Calculated properties

When Cr at the Sb position in Na3SbO3 (I-43m) (at the chemical potential limit most favorable to the defect) is calculated with r²SCAN with HSE06 band edges, the defect formation energy at the valence band maximum (q = +2) is 0.31 eV, the defect formation energy at the valence band maximum (q = +1) is 0.06 eV, the defect formation energy at the valence band maximum (q = 0) is 1.26 eV and the defect formation energy at the valence band maximum (q = -1) is 4.49 eV.
When a randomly substituted solid solution of Ba2.688Sr0.312GeO (Pnma) is calculated with r²SCAN+rVV10, the atomic volume is 30.0 Å^3/atom.
When As(i) diffusion in diamond-cubic silicon (q=-1) is calculated with RPA+ on r²SCAN's orbitals (remark: r2SCAN's gap at that k-point is only 0.25 eV in one structure, and the RPA is unsure at small gaps), the E_mig for diffusion in three dimensions is 0.57 eV.
We ran r²SCAN+rVV10 on a (010)-oriented ScPSe2S2 surface (P-1) (Se termination above S, from the bulk band edges) and found that its electron affinity χ is 4.90 eV.